Calculated properties

Compound & Space group & System & Functional & Lowest zone-centre optic mode frequency (negative when imaginary) [cm-1] \\
\hline
HfZrS4 & P2/m & +6.75% shear strain between [010] and [100] & PBE+D3(BJ) & 64.10 \\
CaPd2Si2 & I4/mmm & - & SevenNet-l3i5 (machine-learned potential) & 105.9 \\
strontium diazenide (SrN2) & I4/mmm & - & DFT-PBEsol & 244.9 \\
BiSbSeTe2 & R3m & biaxially strained by +0.75% in the (0001) plane & PET-OMAD-S+D3(BJ) (machine-learned potential) & 49.96 \\